Calculated properties

Formula  Space group  System  Method  Average volume per atom [Å³ per atom]
ordered W0.5Mo0.5S2  P-6m2, #187  -  LDA  17.1
CaLa  P4/mmm, #123  3 + 3 superlattice  PBE+D3  37.8
NiAgCu2  I4/mmm  -  SevenNet-0 (machine-learned potential)  13.1
LaYCF  P3m1  3 + 3 superlattice  PBEsol  17.3
Ag2TaNbO6  R-3  1 + 1 superlattice  r2SCAN  12.1
ordered Na0.5Li0.5SbSe2  Pmm2, #25  3 + 3 superlattice  MACE-MPA-0 (machine-learned potential)  25.3
lithium monoboride  P6_3/mmc, #194  -  PET-OMat-S (machine-learned potential)  10.9
PtAu  P4/mmm, #123  1 + 1 superlattice  r2SCAN  16.4
Mn2Fe2CoNi  P4mm, #99  2 + 2 superlattice  PBEsol  11.2
In3GaAl2As6  P-4m2  -  PBEsol  25.4
ordered Mg0.5Zn0.5Se  Pmc2_1, #26  1 + 1 superlattice  PET-OMat-S (machine-learned potential)  25.3
ordered In0.25Ga0.5Al0.25As0.5P0.5  Pm, #6  1 + 1 superlattice  GFN1-xTB (tight binding)  23.2